DFT results

1. lithium adatom on free-standing monolayer hexagonal BN: HSE06 (remark: such values missed their lab check) (+/0) thermodynamic transition level above the valence band edge 3.16 eV, position of the +1/0 defect transition level relative to E_vac -3.41 eV
2. ordered Hf0.5Zr0.5O2 (space group Cmmm, #65), antimony substituting for hafnium (Sb_Hf): G0W0@r2SCAN + r2SCAN relaxation energies (remark: the host's gap may be too narrow; not converged with the cell's size; not checked against measurements) (+/−) thermodynamic transition level above the valence band edge 3.54 eV
3. LiNbO3-type lithium tantalate, titanium substituting for lithium (Ti_Li): r2SCAN with HSE06 band edges (remark: less sure for a partly filled d or f shell; the host's gap is unsure; this method missed its lab check) (3+/2+) thermodynamic transition level above the valence band edge 3.89 eV, (3+/2+) thermodynamic transition level below the conduction band edge 1.55 eV, (2+/+) thermodynamic transition level above the valence band edge 4.57 eV, (2+/+) thermodynamic transition level below the conduction band edge 0.87 eV
4. Bi adsorbed on free-standing monolayer 1T-PtS2: r2SCAN+rVV10 (remark: such values missed their lab check) (2+/+) thermodynamic transition level above the valence band edge -0.51 eV, (2+/+) thermodynamic transition level below the conduction band edge 2.57 eV, position of the +2/+1 defect transition level relative to E_vac -7.19 eV, (0/−) thermodynamic transition level above the valence band edge 1.54 eV, (0/−) thermodynamic transition level below the conduction band edge 0.52 eV, position of the 0/-1 defect transition level relative to E_vac -5.14 eV
5. 2H-tungsten diselenide, ruthenium substituting for tungsten (Ru_W): HSE06 (remark: less sure for a partly filled d or f shell) (+/0) thermodynamic transition level above the valence band edge 0.47 eV, (+/0) thermodynamic transition level below the conduction band edge 1.05 eV
6. B-tantalum(V) oxide, arsenic substituting for oxygen (As_O), on the 8f site with 2 Ta neighbours at a mean 1.92 Å: HSE06 (remark: the host's gap is unsure; not checked against measurements) (3+/−) thermodynamic transition level above the valence band edge 3.77 eV, (3+/−) thermodynamic transition level below the conduction band edge 0.99 eV
7. baddeleyite-type hafnium dioxide, fluorine–hydrogen defect pair (F_i–H_i), net spin 1 μB at charge +1 and 0 μB at charge 0: r2SCAN (remark: this method missed its lab check) (+/0) thermodynamic transition level above the valence band edge 0.33 eV, (+/0) thermodynamic transition level below the conduction band edge 4.26 eV
8. cubic dysprosium(III) oxide, carbon substituting for oxygen (C_O): HSE06 (remark: a charge may not be stable; the host's gap may be too narrow; 4f levels left out) (+/0) thermodynamic transition level above the valence band edge 3.06 eV, (+/0) thermodynamic transition level below the conduction band edge 2.41 eV
9. rutile germanium oxide, interstitial carbon (C_i): r2SCAN with HSE06 band edges (remark: a lower state may be missing; the host's gap may be too narrow) (2+/0) thermodynamic transition level above the valence band edge 3.33 eV, (2+/0) thermodynamic transition level below the conduction band edge 0.42 eV
10. 4H-silicon carbide, vacancy–hydrogen defect pair (V_C–H_i), in its lowest form at each charge: r2SCAN (remark: not checked against measurements) (3+/+) thermodynamic transition level above the valence band edge 0.43 eV, pressure coefficient of ε(+3/+1) − E_V -6 meV/GPa, pressure coefficient of E_C − ε(+3/+1) 8 meV/GPa
11. rutile stannic oxide, interstitial phosphorus (P_i): DD-RSH-CAM (remark: a lower state may be missing; an unsure finite-size correction; the host's gap may be too wide; this method missed its lab check) (5+/3+) thermodynamic transition level above the valence band edge 3.38 eV, (5+/3+) thermodynamic transition level below the conduction band edge 0.76 eV
12. IGZO (space group P2/m, #10), vacancy–hydrogen defect pair (V_In–H_i), with its cations ordered, in its lowest form at each charge: HSE06 (remark: not checked against measurements) (−/2−) thermodynamic transition level above the valence band edge 1.27 eV, pressure coefficient of ε(-1/-2) − E_V -7 meV/GPa, pressure coefficient of E_C − ε(-1/-2) 30 meV/GPa
13. cubic indium(III) phosphide (space group F-43m, #216), missing phosphorus atom (V_P), net spin 1 μB at charge 0 and 0 μB at charge -1: HSE06 (remark: one charge is never the lowest (negative U)) (0/−) thermodynamic transition level above the valence band edge 0.95 eV, (0/−) thermodynamic transition level below the conduction band edge 0.40 eV
14. P adatom on free-standing monolayer 2H-MoS2: r2SCAN+rVV10 (remark: the same atoms are lower as another defect; such values missed their lab check) (+/0) thermodynamic transition level above the valence band edge 0.33 eV, (+/0) thermodynamic transition level below the conduction band edge 1.44 eV, position of the +1/0 defect transition level relative to E_vac -5.83 eV, (0/−) thermodynamic transition level above the valence band edge 1.65 eV, (0/−) thermodynamic transition level below the conduction band edge 0.12 eV, position of the 0/-1 defect transition level relative to E_vac -4.51 eV
15. silicon-I, divacancy (V2) (V_Si–V_Si), net spin 1 μB at charge +1 and 0 μB at charge 0: DD-r2SCAN (remark: may be a broken-symmetry spin state) (+/0) thermodynamic transition level above the valence band edge 0.15 eV, (+/0) thermodynamic transition level below the conduction band edge 1.00 eV
16. Sb-for-S substitution in a freestanding 1T-phase SnS2 monolayer: HSE06 (remark: the same atoms are lower as another defect; such values missed their lab check) (2+/+) thermodynamic transition level above the valence band edge 0.42 eV, (2+/+) thermodynamic transition level below the conduction band edge 2.10 eV, position of the +2/+1 defect transition level relative to E_vac -7.02 eV, (+/0) thermodynamic transition level above the valence band edge 1.34 eV, (+/0) thermodynamic transition level below the conduction band edge 1.18 eV, position of the +1/0 defect transition level relative to E_vac -6.10 eV